DFT results

Within hybrid DFT (HSE06), YLuTa2O8 (C2) is found to have a calculated smallest direct gap of 5.907 eV.
Within PET-OMAD-S (machine-learned potential), NaLiK2S2 (C2) (remark: without LO-TO splitting) is found to have a highest zone-center phonon of 551 cm⁻¹.